DFT results

formula; space group; functional; calculated lowest direct bandgap [eV]; observed
trigonal Te; P3121; DFT-HSE06; 0.612; band gap 0.34 eV (crystalline Te)